Simulation summary

orthorhombic Ni3Pt2 (space group Immm, No. 71) by GGA-PBEsol -> E_f -0.1 eV/atom
Al5Ga3N8 (space group C222) by GGA-PBEsol -> threshold energy for strong absorption (10 per micrometer) 4.660 eV, reflectance R at λ = 589 nm 19.35 %, real part of the complex refractive index at 589 nm 2.571, Im(ñ) at 589 nm 0.000, real part of the complex refractive index at 193 nm 3.631, Im(ñ) at 193 nm 1.263
Sc3Ti3FeBiSb (space group P-6) by MVS -> D(E) averaged from about 0.4 eV below to about 0.4 eV above EF 0.590 states/eV per atom, spin polarization P close to the Fermi level 43.76 %, maximum local spin moment 2.465 μB
cubic WIn2Br6 (space group Fm-3m, No. 225) by GGA-PBEsol -> E_f -0.6 eV/atom
rhombohedral In4AgCu2 (space group R-3m, No. 166) by GGA-PBEsol -> E_f 0.0 eV/atom
tetragonal ordered AlP0.5As0.5 (space group P-4m2, No. 115) by HSE -> calculated energy band gap 2.1 eV
tetragonal SnAl4Co5 (space group P4/mmm, No. 123) by LDA -> E_f -0.5 eV/atom
tetragonal AlFe2Cr (space group P4/mmm, No. 123) by GGA-PBEsol (remark: without LO-TO splitting) -> ω_max(Γ) 391 cm⁻¹
trigonal ordered NaTaSe1.5S0.5 (space group P3m1, No. 156) by HSE -> calculated lowest direct bandgap 1.532 eV
trigonal Hf3SSe3Te2 (space group P3m1, No. 156) by r²SCAN+rVV10 -> cell volume per atom 27 Å³/atom
orthorhombic Sn2GaAu2 (space group Cmc2_1, No. 36), +1.2% uniaxial strain parallel to [010] by r²SCAN -> longest Ga bond length in the first coordination shell 2.755 Å, avg. transverse strain εT -0.470 %
GeSi3C3 (space group R3m) by SevenNet-0 (machine-learned potential) -> stiffness matrix element C11 187.2 GPa, stiffness matrix element C12 100.0 GPa, stiffness matrix element C13 89.08 GPa, stiffness matrix element C33 187.3 GPa, stiffness matrix element C44 -55.21 GPa
cubic Pu (space group Fm-3m, No. 225) by HSE (remark: not the ground state) -> calculated energy band gap 0.0 eV; vs experiment: Pu (γ, orthorhombic, Fddd): band gap 0 eV (metallic, no gap)
orthorhombic Mg2SnCdO4 (space group Pmm2, No. 25) by r²SCAN+rVV10 -> threshold energy for strong absorption (10 per micrometer) 1.637 eV, reflectance R at λ = 589 nm 20.34 %, real part of the complex refractive index at 589 nm 2.417, Im(ñ) at 589 nm 0.678, real part of the complex refractive index at 193 nm 1.770, Im(ñ) at 193 nm 1.019
orthorhombic AlGa2PAs2 (space group Imm2, No. 44) by r²SCAN -> cell volume per atom 22 Å³/atom
V3FeCP2 (space group P-62m) by GGA-PBE -> magnetic moment 0.0 μB per atom